{"compound": "bare 4H-SiC(11-20)", "system": "Cl atom (in BCl2; bonded to B) of reacted BCl3 (split into BCl2 (on C and Si) and Cl (on Si)), θ = 0.93 nm⁻²", "method": "r2SCAN ΔSCF on r2SCAN+rVV10 geometries", "remark": "not checked against measurements; other products may be lower", "initial-state contribution to the chlorine 2p3/2 chemical shift from chlorine bonded to boron in BCl3 vapour [eV]": 0.83}